| Compound | System | Theory | Remark | Core-level Ru 3d5/2 binding energy (from the Fermi level, calibrated to one measured line) [eV] | Core-level Ru 3d5/2 binding-energy shift (relative to the substrate's own line) [eV] | Initial-state part of the Ru 3d5/2 shift (relative to the substrate's own line) [eV] | Final-state (screening) part of the Ru 3d5/2 shift (relative to the substrate's own line) [eV] |
|---|---|---|---|---|---|---|---|
| pristine ruthenium (0001) substrate | surface Ru atom (bonded to 9 Ru, and to 2 C and Ru of the adsorbate; 0.2 Å above the adsorbate-free surface's top heavy atom; one of 2 alike) beside intact adsorbed tricarbonyl(1,3-cyclohexadiene)ruthenium, adsorption density 0.99 nm⁻² | r2SCAN ΔSCF on r2SCAN+rVV10 geometries | its lab check passed, but had no case like this; at best metastable, as a reacted form is lower | 279.68 | -0.32 | -0.28 | -0.04 |